optB88-vdW//rev-vdW-DF2 gives the reaction CH4* → CH3* + H* on Al/Ni-terminated NiAl(110) precovered with 8.5 CH3 per nm² (cell cross-section 0.94 nm^2) (remark: not checked against measurements) a reaction energy with each species adsorbed separately of 1.61 eV.
HSE06-D3(BJ)//r²SCAN+rVV10 predicts that the reaction MoOCl4 → MoOCl3* + Cl* on bare amorphous Al2O3 (1.11 nm² cell) (remark: not checked against measurements; one patch of a glass that a learned potential made) has a reaction energy with the products still adsorbed and the surface annealed, referenced to the separated reactants of -3.29 eV.
optB88-vdW//rev-vdW-DF2 gives F ligand loss on Al/Ir-terminated IrAl(110) (Al(N(CH3)2)F2* → Al(N(CH3)2)F* + F*) (remark: this method puts whole depositions too far uphill) a reaction energy with each species adsorbed separately of 0.75 eV.
rev-vdW-DF2 gives the CH3C(C)CHC(CH3)CO* fragmentation step giving CH3C(C)CHCCH3* + CO* on an Ru(0001) slab (remark: not checked against measurements) a reaction energy with each species adsorbed separately of -0.22 eV.
r²SCAN+rVV10//rev-vdW-DF2 gives the decomposition of adsorbed Ni(PF3)4 to adsorbed Ni(PF3)3 and PF3 over Ni/Si-terminated NiSi(111) with 13.0 preadsorbed silicon atoms per square nanometer (cell cross-section 1.54 nm^2) (remark: this method puts whole depositions too far uphill; the search may have missed a lower arrangement of the layer) a reaction energy with each species adsorbed separately of -0.46 eV.
RPBE//rev-vdW-DF2 gives bond scission in SiHCl2* yielding SiHCl* + Cl* on Si-terminated TiSi(210) (axes chosen so that b < c < a) (remark: not checked against measurements) a reaction energy with each species adsorbed separately of -0.14 eV.
RPBE//rev-vdW-DF2 predicts that SiBrCl3_ad → SiCl3_ad + Br_ad on TiSi2(021) (C49 phase, Si termination, axes b > c > a) (remark: not checked against measurements) has a reaction energy with each species adsorbed separately of -0.76 eV.
r²SCAN+rVV10//rev-vdW-DF2 predicts that the Mo(110) surface step *Mo(acac)2 → *Mo(CH3C(O)CC(CH3)O)(acac) + *H (acac: acetylacetonate) (remark: this method puts whole depositions too far uphill) has a reaction energy with each species adsorbed separately of -0.60 eV.
rev-vdW-DF2//r²SCAN+rVV10 predicts that the reaction iPrOH → OiPr* + H* (by O-H scission; iPrOH = isopropanol) on bare Cu(111) (0.88 nm² cell) (remark: not checked against measurements) has a reaction energy with the products still adsorbed, referenced to the separated reactants of -0.49 eV.
ωB97M-V//r²SCAN+rVV10 gives the reaction Ru(PhEt)(Et-chd) → Ru(PhEt)* + Et-chd (Ru(PhEt)(Et-chd) = (1-ethyl-1,4-cyclohexadiene)(ethylbenzene)ruthenium) on hydroxylated monoclinic ZrO2(-111), with 4.5 bridging OH per nm² (1.33 nm² cell) (remark: not checked against measurements; a structure isn't fully relaxed) a reaction energy with the products still adsorbed, referenced to the separated reactants of -0.47 eV, a ΔE_r for non-interacting reactants going to non-interacting products of 0.16 eV, a net reaction energy with reactants and products at infinite separation and the surface annealed of 0.01 eV and an energy cost of desorbing the volatile by-product of 0.64 eV.
optB88-vdW//r²SCAN+rVV10 predicts that the reaction [C6H5N]H* + Ru(EtCp)2 → [C6H5N]Ru(EtCp)* + EtCpH (Ru(EtCp)2 = bis(ethylcyclopentadienyl)ruthenium) at a full inhibitor layer of aniline (bound by aniline + OH* → C6H6N* + H2O; 2.7 per nm²) on a-TiO2 (4.1 OH/nm²) (simulation cell cross-section 1.46 nm²) (remark: not checked against measurements; one patch of a glass that a learned potential made) has a reaction energy with the products still adsorbed, referenced to the separated reactants of 0.05 eV.
rev-vdW-DF2//r²SCAN+rVV10 predicts that the reaction HfCl4 → HfCl3* + Cl* on bare CoSi2(111), ending in a Si-Co-Si trilayer (1.10 nm² cell) (remark: not checked against measurements) has a reaction energy with the products still adsorbed, referenced to the separated reactants of -0.97 eV.
rev-vdW-DF2//r²SCAN+rVV10 gives the reaction O-H* + Hf(NMe2)4 → O-Hf(NMe2)3* + HNMe2 (Hf(NMe2)4 = tetrakis(dimethylamido)hafnium) at a full inhibitor layer of CF3COOH (bound by CF3COOH + OH* → C2O2F3* + H2O; 3.4 per nm²) on a-SiO2 (4.1 OH/nm²) (simulation cell cross-section 1.45 nm²) (remark: not checked against measurements; one patch of a glass that a learned potential made; the slab has a lower form) a reaction energy with the products still adsorbed, referenced to the separated reactants of -0.44 eV and a ΔE_r for non-interacting reactants going to non-interacting products of -0.21 eV.
r²SCAN+rVV10//rev-vdW-DF2 gives formation of cyclo[CH2CH2CH2CH2CHCH]* and H* from cyclo[CH2CH2CH2CH2CH2CH]* on the TiN(100) facet with N/Ti termination (remark: not checked against measurements) a reaction energy with each species adsorbed separately of 0.69 eV.
rev-vdW-DF2 predicts that the step Al(N(CH3)3)* → Al* + N(CH3)3* on the (111) face of Al3Sc, Al/Sc-terminated (remark: this method puts whole depositions too far uphill) has a reaction energy with each species adsorbed separately of 0.03 eV.
rev-vdW-DF2//r²SCAN+rVV10 gives the reaction APTES → Si(OEt)2(C3H8N)* + OEt* (APTES = (3-aminopropyl)triethoxysilane) on W(110) (clean surface) (simulation cell cross-section 1.13 nm²) (remark: not checked against measurements) a reaction energy with the products still adsorbed and the surface annealed, referenced to the separated reactants of -3.61 eV.
r²SCAN+rVV10 gives the reaction Ti-O + H2O → Ti-OH + H-O of one molecule with one Ti-O bond in vitreous SrTiO3 (lowest-lying among such bonds considered) (remark: this method missed its lab check on reaction energies; a learned potential made the glass; the search is unsure in glasses with a metal; the attacked bond doesn't fully break) an energy change on reaction, starting from the free gas and the gas-free glass (negative when favoured) of -1.39 eV.
optB88-vdW//rev-vdW-DF2 predicts that CH3OH* → CH2OH* + H* on Rh(111) precovered with 3.0 CH2CHCH2/nm² (cell cross-section 1.01 nm^2) (remark: not checked against measurements) has a reaction energy with each species adsorbed separately of 0.05 eV.
rev-vdW-DF2//r²SCAN+rVV10 gives the reaction [C5H7O2]* + HfCl4 → Cl* + [C5H7O2]HfCl3* at a full inhibitor layer of acetylacetone (enol) (bound by Hacac + OH* → C5H7O2* + H2O; 2.8 per nm²) on Cu2O(100) with 5.6 bridging OH per nm² (a model of copper's native oxide) (1.43 nm² cell) (remark: not checked against measurements; a product has no bond to the surface, and might desorb; other bonds change too) a reaction energy with the products still adsorbed, referenced to the separated reactants of -0.99 eV.
RPBE//r²SCAN+rVV10 gives the etch step (*Si)SiH3 + *Si-H → *Si-*Si + SiH4(g), where the two that stay were already bonded before the step (SiH4 leaving, with a neighbour's H; once the site has reacted with 2 H2) on Si(100)-(2×1):H with one H on each dimer atom (1.18 nm^2 surface supercell) (remark: r2SCAN+rVV10 missed its lab check on desorption) a ΔE to the separated products of 0.95 eV.
r²SCAN+rVV10//rev-vdW-DF2 predicts that the reaction cod* + O* → cyclo[CCH2CH2CHCHCH2CH2CH]* + OH* on Ir(111) (cod: 1,5-cyclooctadiene) (remark: not checked against measurements) has a reaction energy with each species adsorbed separately of -0.17 eV.
optB88-vdW//rev-vdW-DF2 predicts that the reaction Al(CH3CH(CH2)CH3)2(CH3O)* → Al(CH3CH(CH2)CH3)(CH3O)* + CH3CH(CH2)CH3* on Al-terminated Al3Ta(110) (remark: this method puts whole depositions too far uphill; a bond is so stretched that an adsorbate may be little more than its pieces) has a reaction energy with each species adsorbed separately of 0.21 eV.
r²SCAN+rVV10 predicts that the reaction Al (second layer) + Ge (top layer) → Al (top layer) + Ge (second layer) (direct exchange between the top two layers; the two bonded atoms swap places directly, with no adatom or vacancy to help) on clean Si(001)-(2×1) capped with a single atomic layer of Ge (periodic surface cell, 2.36 nm²) (remark: not checked against measurements) has a reaction energy ΔE of -0.37 eV and an energy of reaction to the product, lowest-energy site found of -0.46 eV.
r²SCAN+rVV10//rev-vdW-DF2 predicts that the reaction Ni(tmeda)Cl2* + Si* → Ni(tmeda)Cl* + SiCl* on Si-terminated NiSi2(111) (tmeda: tetramethylethylenediamine) (remark: this method puts whole depositions too far uphill) has a reaction energy with each species adsorbed separately of -1.00 eV.